First-principles data

When Zn₃Au₄Ni [P4/mmm] is calculated with SOGGA (remark: doubtful: it includes the strain energy of another functional's geometry), the formation energy is -0.15 eV atom⁻¹.

When Ba4Ca5 [I4/mmm] is calculated with GGA-PBEsol, the average DOS within approximately ±0.4 eV of the Fermi level is 1.523 states/eV per atom.

When SrAs [Immm] is calculated with PBE0, the calculated width of the largest electronic gap close to EF is 1.152 eV and the calculated gap between the highest occupied and lowest unoccupied levels is 1.152 eV.

We ran GGA-PBEsol on InAgGd [P6̄2m] and found that its magnetization M is 2.38 μB per atom.

When the (100) surface of Ta3Mo [Pmma] (11.5 Å film) is calculated with GGA-PBEsol, the average DOS within approximately ±0.2 eV of the Fermi level is 1.113 states/eV per atom.

When a (100)-oriented PbCs₂Cl₂Br₂ surface [I4/mmm] (8.4 Å thick layer) is calculated with HSE, the IP is 5.88 eV.

When a (010)-oriented InRh₂Y₂ surface [Immm] (5.8 Å thick layer) is calculated with vdW-DF3-opt1, the average DOS within approximately ±0.2 eV of the Fermi level is 0.783 states/eV per atom.

We ran PBEsol+D3(BJ) on a (0001)-oriented Sr₃As₂ surface [P3̄m1] (20.2 Å thick layer) and found that its calculated smallest valence-to-conduction band gap at the same k-point is 1.100 eV.

We ran r²SCAN on CuPd₂Ta [P4/mmm] and found that its V/N is 14.7 A^3/atom.

When Ni₃NbSe₄ [P4̄3m] is calculated with r²SCAN, the largest single-site spin moment (m_max) is 0.810 μB.

When PdPt₃CaB [P6/mmm] is calculated with HSE, the average DOS within approximately ±0.4 eV of the Fermi level is 0.322 states/eV per atom.

When neutral Cu in an interstitial position in FeTeO₃F [P2₁/c] (48-site supercell) is calculated with WC (remark: not the ground state), the total magnetic moment per cell is 39 μB and the largest single-site spin moment (m_max) is 3.916 μB.

We ran GGA-PBEsol on Sn substituting for Sb (site 2 of 3) in La2AuSb4 [P-4m2] (6.25% Sn) and found that its average DOS within approximately ±0.4 eV of the Fermi level is 0.468 states/eV per atom.

We ran TM on substitutional Y on the W site in α-WP₂ (1 out of 12) and found that its average DOS within approximately ±0.4 eV of the Fermi level is 0.338 states/eV per atom.

We ran r2SCAN+D3(BJ)-ATM on a neutral In-on-P antisite defect (site 1 of 3) in GaIn₅P₆ [C2] (36-atom supercell, elemental reference states) and found that its defect formation enthalpy ΔHf is 3.10 eV.

When a (101̄0)-oriented Al₆IrSi₂ surface [P6̄2m] (11.5 Å thick layer) is calculated with GGA-PBEsol, the γ_surf is 1.06 J m⁻².

When Ag₄Mg₂Ca [I4/mmm] is calculated with GGA-PBEsol, the average DOS within approximately ±0.4 eV of the Fermi level is 0.363 states/eV per atom.

When the (001) surface of Y4RhNi [C2/c] (5.0 Å film) is calculated with r2SCAN+rVV10, the γ_surf is 1.14 J m⁻².

When a (112̄0)-oriented Al₃NiCoRh surface [P3m1] (4.1 Å thick layer) is calculated with GGA-PBEsol, the γ_surf is 2.08 J m⁻².

When Bi₂OS₂ [C2/m] is calculated with r²SCAN, the V/N is 24.2 A^3/atom.

We ran r²SCAN on substitutional B on the C site (next to 3 Nb and 1 Si) in Nb₂TaSiC₄ [P3m1] (1 out of 16) and found that its average DOS within approximately ±0.4 eV of the Fermi level is 0.357 states/eV per atom.

We ran GGA-PBEsol on CrLaCl₅F [I4mm] and found that its magnetization M is 0.38 μB per atom.

When neutral O in an interstitial position in Hf₅Si₄ [P3̄1m] (Si-rich environment, 54 atoms per supercell) is calculated with r²SCAN (remark: doubtful), the defect formation enthalpy ΔHf is -2.40 eV.

When substitutional Se on the O site in MgBa₂B₂O₆ [R3̄m] (1 out of 24) is calculated with r2SCAN+D3(BJ), the ΔE_sub is 5.08 eV.